{"compound": "amorphous Nb2O5", "system": "reaction Nb-O + H2S → Nb-SH + H-O of one molecule with one Nb-O bond, at one 1.83 Å bond picked for a low product, with the attacked Nb bonded to 5 O, and the leaving O to 2 Nb at an angle of 109° to the bond, before the molecule comes", "method": "r²SCAN+rVV10", "remark": "a learned potential made the glass", "Bader charge of the attacked Nb [e]": 2.73, "Bader charge of the leaving O [e]": -1.10}